Calculated properties

We ran r²SCAN on an amorphous ternary oxide containing indium and zinc in a mole ratio of 1 to 2 (defect-free) (remark: such values missed their lab check, which had only other elements; a learned potential made the glass) and found that its mean absolute ¹¹⁵In quadrupolar coupling constant C_Q averaged over 7 quenched samples is 189 MHz, its site-averaged absolute QCC (C_Q) of In-115, minimum among 7 quenched structures is 177 MHz, its largest site-averaged ¹¹⁵In C_Q magnitude among 7 quenched models is 205 MHz and its 1σ scatter of the mean absolute C_Q = e²qQ/h of ¹¹⁵In over 7 quenched samples is 11 MHz.
We ran r²SCAN on the 42 In atoms in amorphous In-Ga-Zn-O (In:Ga:Zn = 3:1:1) (melt-quench model no. 6, without defects) (remark: such values missed their lab check, which had only other elements; a learned potential made the glass) and found that its mean absolute ¹¹⁵In quadrupolar coupling constant C_Q over all sites is 204 MHz, its magnitude of the ¹¹⁵In quadrupole coupling constant C_Q averaged over the 18 atoms with 5 O nearest neighbors is 233 MHz and its magnitude of the ¹¹⁵In quadrupole coupling constant C_Q averaged over the 23 atoms with 6 O nearest neighbors is 179 MHz.
We ran r²SCAN on amorphous In-Ga-Zn oxide (In:Ga:Zn = 2:1:3) (defect-free) (remark: such values missed their lab check, which had only other elements; a learned potential made the glass) and found that its mean absolute ¹¹⁵In quadrupolar coupling constant C_Q averaged over 7 quenched samples is 201 MHz, its site-averaged absolute QCC (C_Q) of In-115, minimum among 7 quenched structures is 181 MHz, its largest site-averaged ¹¹⁵In C_Q magnitude among 7 quenched models is 226 MHz and its 1σ scatter of the mean absolute C_Q = e²qQ/h of ¹¹⁵In over 7 quenched samples is 15 MHz.
When the 12 In atoms in amorphous In-Ga-Zn oxide (In:Ga:Zn = 1:3:2) (defect-free, quenched sample 8) is calculated with HSE06 on r2SCAN geometries (remark: such values missed their lab check, which had only other elements; a learned potential made the glass), the mean absolute ¹¹⁵In quadrupolar coupling constant C_Q over all sites is 217 MHz, the magnitude of the ¹¹⁵In quadrupole coupling constant C_Q averaged over the 4 atoms with 5 O nearest neighbors is 234 MHz and the magnitude of the ¹¹⁵In quadrupole coupling constant C_Q averaged over the 8 atoms with 6 O nearest neighbors is 209 MHz.